{"formula": "TiGeTe", "sg": "P4/nmm, no. 129", "xc": "r²SCAN+rVV10", "second-order elastic constant C11 [GPa]": 187, "second-order elastic constant C12 [GPa]": 51.6, "second-order elastic constant C13 [GPa]": 30.2, "second-order elastic constant C33 [GPa]": 33.7, "second-order elastic constant C44 [GPa]": 32.6, "second-order elastic constant C66 [GPa]": 83.8}
{"formula": "Ba6BiP3", "sg": "P21/m, no. 11", "xc": "r²SCAN+rVV10", "second-order elastic constant C44 [GPa]": 13.5, "second-order elastic constant C55 [GPa]": 9.2, "second-order elastic constant C66 [GPa]": 11.8, "second-order elastic constant C15 [GPa]": 1.0, "second-order elastic constant C25 [GPa]": -0.8, "second-order elastic constant C35 [GPa]": -5.4}
{"formula": "YGa3Si", "sg": "C2/m, no. 12", "xc": "r2SCAN", "second-order elastic constant C46 [GPa]": 2.9}
{"formula": "C24H16Br4Cu2FeN8", "sg": "P-1, no. 2", "xc": "r²SCAN+rVV10", "second-order elastic constant C44 [GPa]": 14.1, "second-order elastic constant C55 [GPa]": 5.1, "second-order elastic constant C66 [GPa]": 5.9, "second-order elastic constant C14 [GPa]": 7.9, "second-order elastic constant C15 [GPa]": -1.0, "second-order elastic constant C16 [GPa]": -1.2}
{"formula": "BaPtV2O8", "sg": "P-3, no. 147", "xc": "r2SCAN", "second-order elastic constant C15 [GPa]": -1.5}
{"formula": "Mg2ZnGa", "sg": "Amm2, no. 38", "xc": "r2SCAN", "second-order elastic constant C44 [GPa]": 24.2, "second-order elastic constant C55 [GPa]": 53.9, "second-order elastic constant C66 [GPa]": 32.9}
{"formula": "Ca4Ni2RuC5", "sg": "C2/m, no. 12", "xc": "r2SCAN", "second-order elastic constant C11 [GPa]": 133, "second-order elastic constant C12 [GPa]": 41.8, "second-order elastic constant C13 [GPa]": 91.1, "second-order elastic constant C22 [GPa]": 209, "second-order elastic constant C23 [GPa]": 47.0, "second-order elastic constant C33 [GPa]": 109}
{"formula": "Ca2Mn2O5", "sg": "Pbam, no. 55", "xc": "r²SCAN+U", "second-order elastic constant C11 [GPa]": 175, "second-order elastic constant C12 [GPa]": 97.3, "second-order elastic constant C13 [GPa]": 78.3, "second-order elastic constant C22 [GPa]": 156, "second-order elastic constant C23 [GPa]": 69.8, "second-order elastic constant C33 [GPa]": 305}